Relaxed structures from a DFT study of interstitial Be at the As core of the 90° Shockley partial in GaAs (F-43m)

They can include metastable forms and reference structures, such as a clean host or a free molecule. Learned potentials proposed many of the starting structures, and made any amorphous part.

The defect in the dipole's cell (As288BeGa288, charge +2), relaxed in r2SCAN:
577
Lattice="19.6274 -19.6999 0.0151 21.968 19.6999 -0.0305 0 0 16.0337" pbc="T T T"
As 20.434 -16.827 0.011
Ga 22.728 -15.998 0.01
As 15.686 -13.529 0.015
As 22.625 -13.542 0.007
Ga 18.012 -12.705 0.013
As 10.986 -10.24 0.026
As 17.975 -10.247 0.01
Ga 20.298 -9.433 0.007
As 20.327 -6.975 0.007
As 27.201 -6.996 0.001
Ga 22.645 -6.156 0.004
Ga 29.503 -6.212 0.02
Ga 8.594 -6.107 0.02
Ga 15.711 -6.132 0.002
As 29.56 -3.751 0.015
As 36.228 -3.799 -0.01
As 8.504 -3.655 0.017
As 22.763 -3.695 0.002
Ga 3.809 -2.865 0.015
Ga 18.194 -2.866 0.002
Ga 25.081 -2.872 -0.004
As 18.534 -0.423 0.001
Ga 1.108 0.414 0.023
As 35.449 2.824 0.005
As 21.142 2.87 -0.004
As 14.362 2.999 -0.01
Ga 23.468 3.707 -0.005
Ga 37.765 3.713 -0.012
Ga 16.642 3.75 0
As 30.61 6.101 0.034
As 16.71 6.185 0.006
As 23.58 6.162 -0.003
Ga 19.001 6.99 -0.001
Ga 25.902 6.985 0.009
Ga 32.942 6.979 0.011
As 12.132 9.405 -0.012
As 19.02 9.436 0.003
As 25.942 9.441 -0.002
Ga 14.426 10.2 0.025
Ga 21.313 10.266 -0.005
Ga 28.261 10.27 0.017
As 21.277 12.719 -0.008
As 28.246 12.729 -0.007
Ga 16.685 13.458 -0.008
Ga 23.577 13.546 -0.011
As 23.472 15.999 -0.021
Ga 18.849 16.794 -0.019
As 3.448 -0.416 0.078
Ga 7.909 0.397 0.058
Ga 30.567 3.611 0.092
As 14.401 12.642 0.067
Ga 31.868 -3.026 0.218
Ga 13.89 0.618 0.269
As 32.43 -0.635 0.732
Ga 11.646 0.609 1.302
As 34.725 -0.621 1.744
Ga 12.183 -6.039 1.943
As 12.244 -3.562 1.852
As 28.79 -0.482 1.949
Ga 24.32 0.422 1.934
As 10.972 2.929 1.895
Ga 8.704 7.004 1.945
As 16.985 -16.816 2.01
Ga 19.294 -15.984 2.015
As 19.175 -13.533 2.012
As 26.045 -13.51 1.989
Ga 14.48 -12.732 2.017
Ga 21.483 -12.715 2.01
As 14.473 -10.255 2.01
As 21.443 -10.261 2.007
As 28.306 -10.264 1.989
Ga 30.614 -9.517 2.002
Ga 9.815 -9.371 2.03
Ga 16.812 -9.425 2.015
Ga 23.746 -9.437 2.007
As 30.604 -7.087 2.009
As 16.845 -6.96 2.019
As 23.77 -6.985 2.006
As 9.831 -6.887 2.017
Ga 19.184 -6.15 2.012
Ga 26.074 -6.182 2.002
As 5.025 -3.67 2.027
As 19.308 -3.691 2.017
As 26.164 -3.723 2
Ga 35.106 -3.042 2.009
Ga 21.644 -2.86 2.002
Ga 28.466 -2.944 2.015
Ga 14.689 -2.804 1.979
As 21.97 -0.411 1.985
Ga 17.502 0.412 2.032
Ga 39.274 0.429 1.972
As 4.24 2.87 1.999
As 17.718 2.869 2.004
As 24.632 2.87 1.988
Ga 34.155 3.578 2.003
Ga 20.019 3.699 2.004
Ga 26.995 3.671 1.999
Ga 6.495 3.75 1.96
Ga 13.214 3.817 1.968
As 27.085 6.14 2.001
As 34.106 6.078 1.994
As 13.27 6.235 2.002
As 20.129 6.153 2.003
Ga 15.573 6.983 2.011
Ga 22.433 6.989 2.003
Ga 29.422 6.959 2.042
As 15.578 9.42 2.026
As 22.468 9.445 2.001
As 29.464 9.439 2.014
Ga 17.866 10.237 2.008
Ga 24.777 10.277 2.001
As 17.829 12.685 2.008
As 24.758 12.734 1.996
Ga 20.112 13.522 1.997
Ga 27.075 13.572 2.001
As 20.003 15.975 1.985
Ga 22.283 16.816 1.981
As 21.958 19.272 1.986
Ga 32.888 -6.312 2.116
Ga 7.345 -2.789 2.064
As 15.213 -0.397 2.06
Ga 4.649 0.422 2.065
As 31.709 2.77 2.131
As 32.855 -3.878 2.24
As 7.032 -0.338 2.203
Ga 31.029 0.392 2.453
As 11.757 -0.359 3.633
Ga 11.196 -2.745 3.913
As 38.075 -0.432 3.914
Ga 27.638 0.394 3.899
Ga 35.696 0.409 3.878
Ga 9.86 3.797 3.924
As 9.847 6.229 3.942
As 20.443 -16.825 4.016
Ga 22.737 -15.996 4.021
As 15.683 -13.541 4.011
As 22.619 -13.546 4.015
Ga 18.01 -12.713 4.013
Ga 24.913 -12.726 4.008
As 17.978 -10.257 4.012
As 24.867 -10.28 4.008
As 10.987 -10.25 4.021
Ga 27.162 -9.486 3.998
Ga 13.313 -9.371 4
Ga 20.299 -9.439 4.011
As 27.158 -7.051 4.006
As 20.331 -6.983 4.01
As 13.328 -6.889 3.982
Ga 29.466 -6.344 4.012
Ga 22.644 -6.157 4.007
Ga 15.688 -6.102 4.02
Ga 8.673 -5.99 4.025
As 29.46 -3.926 4.001
As 36.235 -3.772 4.033
As 22.759 -3.701 4.003
As 15.782 -3.639 4.03
As 8.701 -3.488 4.031
Ga 3.783 -2.877 4.018
Ga 25.071 -2.883 3.998
Ga 18.165 -2.847 4.018
As 3.444 -0.423 4.017
As 25.343 -0.427 3.973
Ga 1.129 0.42 3.994
Ga 14.056 0.397 4.047
Ga 20.871 0.419 4.023
As 28.143 2.822 4.019
As 14.287 2.869 3.956
As 21.154 2.871 4.004
As 35.421 2.856 3.985
As 7.576 2.995 3.989
Ga 16.581 3.683 4.002
Ga 23.481 3.702 3.995
Ga 37.763 3.702 3.975
As 16.681 6.137 4.012
As 23.594 6.164 4.003
Ga 12.137 7.012 4.003
Ga 18.978 6.96 4.006
Ga 25.917 6.998 3.996
Ga 32.944 6.965 3.996
As 12.128 9.44 4.01
As 19.008 9.412 4.007
As 25.965 9.462 4.002
Ga 14.435 10.191 4.04
Ga 21.301 10.251 4.005
Ga 28.289 10.311 4.003
As 21.269 12.705 4
As 28.307 12.791 4.001
Ga 16.685 13.476 4.02
Ga 23.567 13.534 3.996
As 23.454 15.987 3.987
Ga 18.85 16.814 3.981
As 18.525 -0.405 4.075
Ga 30.551 3.605 4.113
As 30.605 6.094 4.073
As 14.419 12.623 4.083
Ga 31.668 -3.054 4.241
Ga 8.072 0.607 4.289
As 31.15 -0.646 4.769
Ga 10.31 0.598 5.327
As 28.847 -0.631 5.757
As 34.779 -0.485 5.928
Ga 39.255 0.415 5.926
As 10.942 2.92 5.906
As 16.967 -16.826 6.009
Ga 19.283 -15.997 6.019
As 19.161 -13.542 6.022
As 26.046 -13.508 6.025
Ga 14.525 -12.684 6.007
Ga 21.474 -12.724 6.022
As 21.434 -10.269 6.018
As 28.309 -10.265 6.002
As 14.493 -10.224 6
Ga 30.61 -9.491 6.031
Ga 9.823 -9.372 6.016
Ga 16.83 -9.414 6.012
Ga 23.737 -9.448 6.011
As 30.602 -7.058 6.04
As 16.86 -6.959 6.009
As 23.755 -6.998 6.014
As 9.83 -6.89 6.028
Ga 26.06 -6.212 6.011
Ga 19.195 -6.15 6.013
Ga 12.181 -6.041 6.005
As 26.124 -3.764 6.011
As 4.999 -3.697 6.015
As 19.319 -3.696 6.009
As 12.232 -3.559 6.006
Ga 28.42 -3.038 5.984
Ga 35.078 -2.955 6.019
Ga 21.653 -2.867 6.009
Ga 7.306 -2.808 6.013
As 21.986 -0.419 6.018
Ga 24.301 0.432 5.996
As 4.236 2.875 6.013
As 17.696 2.865 6.012
As 24.616 2.879 6.009
Ga 13.233 3.71 5.97
Ga 20.011 3.687 6.005
Ga 26.966 3.689 5.99
Ga 34.248 3.689 6.019
Ga 6.502 3.752 6.018
As 20.12 6.146 6.009
As 34.172 6.15 5.985
As 13.257 6.159 5.991
As 27.063 6.153 6.021
Ga 8.711 6.996 5.963
Ga 15.553 6.955 6.017
Ga 22.426 6.979 6.003
Ga 29.37 7.015 5.982
As 15.572 9.398 6.039
As 22.463 9.435 6.007
As 29.459 9.471 6.029
Ga 17.864 10.218 6.012
Ga 24.771 10.265 6.002
As 17.837 12.665 6.011
As 24.747 12.72 5.999
Ga 20.113 13.526 6.002
Ga 27.06 13.552 5.996
As 20.005 15.984 5.989
Ga 22.287 16.824 5.989
As 21.977 19.284 5.964
Ga 32.894 -6.292 6.097
Ga 14.646 -2.777 6.056
As 6.751 -0.401 6.095
Ga 4.471 0.413 6.054
Ga 17.326 0.42 6.072
As 31.924 2.816 6.112
As 32.861 -3.85 6.181
As 14.933 -0.329 6.198
Ga 32.555 0.431 6.447
As 10.2 -0.387 7.637
Ga 10.817 -2.771 7.913
As 25.501 -0.427 7.938
Ga 27.889 0.395 7.882
Ga 35.941 0.369 7.882
Ga 9.875 3.767 7.926
As 20.435 -16.827 8.026
Ga 22.729 -15.998 8.027
As 15.677 -13.537 8.017
As 22.626 -13.542 8.024
Ga 18.014 -12.703 8.032
Ga 24.91 -12.683 8.017
As 10.984 -10.222 8.035
As 17.974 -10.247 8.024
As 24.88 -10.24 8.017
Ga 13.328 -9.396 8.001
Ga 20.299 -9.433 8.023
Ga 27.185 -9.444 8.006
As 20.327 -6.976 8.023
As 27.201 -6.994 8.017
As 13.359 -6.932 7.989
Ga 22.645 -6.157 8.02
Ga 29.504 -6.211 8.036
Ga 8.593 -6.106 8.032
Ga 15.713 -6.133 8.015
As 36.228 -3.796 8.006
As 8.504 -3.654 8.034
As 15.835 -3.68 8.012
As 22.763 -3.696 8.018
As 29.557 -3.746 8.029
Ga 3.808 -2.864 8.031
Ga 18.195 -2.867 8.017
Ga 25.081 -2.873 8.009
As 18.535 -0.423 8.018
As 38.234 -0.442 7.965
Ga 1.108 0.414 8.037
Ga 20.853 0.42 8
As 28.168 2.843 7.981
As 35.47 2.815 7.986
As 7.631 2.876 7.999
As 21.141 2.87 8.014
As 14.361 2.998 8.007
Ga 30.562 3.561 8.023
Ga 16.642 3.75 8.017
Ga 23.467 3.707 8.009
Ga 37.782 3.703 8.001
As 9.842 6.201 7.962
As 16.709 6.184 8.023
As 23.573 6.162 8.016
Ga 12.139 6.974 7.993
Ga 19 6.99 8.015
Ga 25.889 6.99 8.016
Ga 32.975 7.01 7.952
As 12.133 9.406 8.004
As 19.02 9.436 8.02
As 25.936 9.444 8.016
Ga 14.427 10.199 8.043
Ga 21.312 10.266 8.01
Ga 28.251 10.278 8.025
As 21.277 12.719 8.007
As 28.244 12.735 8.012
Ga 16.686 13.459 8.009
Ga 23.577 13.547 8.004
As 23.472 16 7.995
Ga 18.852 16.791 7.997
As 3.448 -0.415 8.094
Ga 7.909 0.398 8.075
As 30.628 6.082 8.079
As 14.403 12.641 8.085
Ga 31.859 -3.009 8.24
Ga 13.889 0.617 8.286
As 32.436 -0.595 8.754
Ga 11.645 0.608 9.319
As 34.729 -0.611 9.767
As 12.244 -3.563 9.869
Ga 24.321 0.418 9.948
As 10.972 2.928 9.912
As 16.992 -16.82 10.027
Ga 19.3 -15.987 10.032
As 19.175 -13.535 10.029
As 26.047 -13.51 10.005
Ga 14.561 -12.698 10.038
Ga 21.485 -12.715 10.026
As 21.443 -10.262 10.024
As 28.307 -10.263 10.006
As 14.463 -10.239 10.026
Ga 30.615 -9.515 10.019
Ga 9.819 -9.364 10.043
Ga 16.821 -9.425 10.032
Ga 23.746 -9.438 10.024
As 30.605 -7.084 10.026
As 16.843 -6.961 10.036
As 23.768 -6.986 10.023
As 9.83 -6.883 10.033
Ga 19.184 -6.152 10.029
Ga 26.073 -6.185 10.019
Ga 12.185 -6.04 9.96
As 5.024 -3.666 10.044
As 19.307 -3.692 10.034
As 26.157 -3.726 10.017
Ga 28.46 -2.957 10.032
Ga 35.108 -3.039 10.025
Ga 21.644 -2.862 10.019
Ga 14.69 -2.805 9.996
As 28.763 -0.487 9.963
As 21.97 -0.412 10.001
Ga 17.502 0.411 10.048
Ga 39.279 0.424 9.988
As 4.24 2.87 10.016
As 17.717 2.868 10.021
As 24.632 2.868 10.005
Ga 34.239 3.525 10.007
Ga 20.017 3.698 10.021
Ga 26.996 3.659 10.012
Ga 6.496 3.75 9.977
Ga 13.213 3.817 9.985
As 34.032 6.046 10.009
As 27.057 6.129 10.018
As 13.27 6.235 10.018
As 20.124 6.153 10.02
Ga 8.706 7.005 9.962
Ga 15.573 6.982 10.027
Ga 22.425 6.991 10.02
As 15.579 9.418 10.043
As 22.465 9.447 10.018
As 29.462 9.461 10.031
Ga 17.866 10.237 10.025
Ga 24.771 10.281 10.018
As 17.83 12.685 10.024
As 24.756 12.737 10.013
Ga 20.113 13.52 10.014
Ga 27.071 13.578 10.019
As 20.005 15.974 10.001
Ga 22.284 16.814 9.998
As 21.961 19.271 10.002
Ga 32.889 -6.309 10.129
Ga 7.345 -2.789 10.081
As 15.213 -0.397 10.077
Ga 4.649 0.422 10.082
As 31.754 2.842 10.123
Be 31.697 5.309 10.116
Ga 29.355 6.999 10.055
As 7.032 -0.338 10.22
As 32.855 -3.87 10.252
Ga 31 0.338 10.492
As 11.757 -0.36 11.649
Ga 11.196 -2.746 11.931
As 38.084 -0.434 11.932
Ga 27.629 0.379 11.929
Ga 35.708 0.399 11.902
Ga 9.86 3.797 11.941
As 20.444 -16.826 12.035
Ga 22.738 -15.997 12.038
As 15.678 -13.549 12.045
As 22.621 -13.547 12.031
Ga 18.016 -12.712 12.03
Ga 24.914 -12.726 12.025
As 17.976 -10.257 12.032
As 24.867 -10.279 12.025
As 10.982 -10.23 12.044
Ga 27.163 -9.485 12.015
Ga 13.32 -9.368 12.036
Ga 20.301 -9.44 12.029
As 20.33 -6.984 12.028
As 27.158 -7.05 12.023
As 13.327 -6.888 12.002
Ga 29.467 -6.344 12.03
Ga 22.643 -6.159 12.025
Ga 15.689 -6.102 12.04
Ga 8.671 -5.991 12.047
As 29.459 -3.923 12.021
As 36.237 -3.77 12.048
As 22.757 -3.703 12.021
As 15.782 -3.639 12.047
As 8.701 -3.489 12.048
Ga 3.783 -2.876 12.037
Ga 25.069 -2.887 12.019
Ga 18.165 -2.847 12.035
As 3.445 -0.423 12.035
As 25.333 -0.43 11.993
Ga 1.129 0.419 12.012
Ga 20.872 0.419 12.04
As 28.131 2.813 12.041
As 35.434 2.848 12.026
As 14.286 2.868 11.973
As 21.154 2.871 12.02
As 7.576 2.995 12.006
Ga 16.58 3.682 12.019
Ga 23.481 3.703 12.014
Ga 37.777 3.691 11.995
As 16.68 6.137 12.029
As 9.847 6.229 11.959
As 23.587 6.164 12.018
Ga 12.137 7.011 12.02
Ga 18.976 6.96 12.024
Ga 25.903 7.003 12.022
As 12.128 9.44 12.027
As 19.007 9.412 12.024
As 25.959 9.466 12.018
Ga 21.3 10.252 12.023
Ga 28.279 10.319 12.029
As 21.268 12.706 12.018
As 28.304 12.795 12.017
Ga 16.686 13.476 12.036
Ga 23.566 13.535 12.015
As 23.455 15.987 12.005
Ga 18.853 16.81 11.998
As 18.525 -0.405 12.092
Ga 14.056 0.396 12.064
As 30.606 6.066 12.072
Ga 32.974 7.001 12.093
Ga 14.435 10.191 12.055
As 14.42 12.623 12.095
Ga 30.543 3.532 12.213
Ga 31.671 -3.057 12.253
Ga 8.072 0.607 12.306
As 31.145 -0.638 12.809
Ga 10.311 0.598 13.345
As 28.842 -0.627 13.79
As 34.783 -0.486 13.946
Ga 39.257 0.415 13.949
As 10.942 2.92 13.923
As 16.966 -16.827 14.037
Ga 19.282 -15.997 14.038
As 19.162 -13.542 14.04
As 26.045 -13.508 14.042
Ga 14.525 -12.683 14.048
Ga 21.475 -12.724 14.036
As 21.434 -10.269 14.036
As 28.309 -10.265 14.019
As 14.493 -10.224 14.029
Ga 30.61 -9.492 14.047
Ga 16.83 -9.415 14.035
Ga 23.738 -9.448 14.027
As 16.859 -6.959 14.029
As 23.756 -6.998 14.031
As 9.83 -6.891 14.047
Ga 26.06 -6.212 14.029
Ga 19.195 -6.15 14.031
Ga 12.18 -6.041 14.028
As 26.125 -3.763 14.03
As 4.999 -3.697 14.032
As 19.318 -3.696 14.027
As 12.232 -3.559 14.023
Ga 28.422 -3.038 14.007
Ga 35.082 -2.955 14.037
Ga 21.652 -2.867 14.028
Ga 7.305 -2.808 14.032
As 21.984 -0.419 14.036
Ga 24.298 0.433 14.019
As 4.236 2.874 14.031
As 17.696 2.865 14.028
As 24.617 2.88 14.025
Ga 13.233 3.71 13.987
Ga 20.011 3.687 14.022
Ga 26.968 3.688 14.03
Ga 6.502 3.752 14.035
As 20.12 6.146 14.027
As 13.257 6.159 14.008
As 27.063 6.153 14.023
Ga 8.711 6.995 13.98
Ga 15.553 6.956 14.035
Ga 22.426 6.979 14.024
As 22.463 9.435 14.024
As 29.459 9.468 14.033
Ga 17.864 10.218 14.029
Ga 24.771 10.265 14.025
As 17.837 12.665 14.028
As 24.747 12.719 14.017
Ga 20.113 13.526 14.02
Ga 27.06 13.552 14.016
As 20.005 15.985 14.008
Ga 22.287 16.824 14.007
As 21.978 19.284 13.982
Ga 9.823 -9.373 14.062
As 30.602 -7.059 14.057
Ga 32.895 -6.296 14.108
Ga 14.645 -2.777 14.074
As 6.751 -0.401 14.112
Ga 4.471 0.413 14.072
Ga 17.326 0.42 14.089
Ga 34.25 3.687 14.057
As 34.171 6.148 14.053
Ga 29.368 7.013 14.139
As 15.572 9.399 14.055
As 32.865 -3.855 14.19
As 14.933 -0.329 14.214
As 31.926 2.816 14.191
Ga 32.565 0.428 14.492
As 10.2 -0.387 15.654
Ga 10.816 -2.77 15.931
Ga 27.885 0.408 15.923
Ga 35.935 0.383 15.903
Ga 9.875 3.767 15.942
Ga 24.909 -12.683 16.033
As 24.88 -10.24 16.034
Ga 13.323 -9.4 16.037
Ga 27.184 -9.445 16.023
As 13.359 -6.934 16.009
As 15.835 -3.68 16.029
As 25.5 -0.426 15.958
As 38.228 -0.439 15.984
Ga 20.852 0.421 16.019
As 28.178 2.85 16.006
As 7.631 2.876 16.016
As 9.841 6.2 15.979
Ga 12.138 6.974 16.01
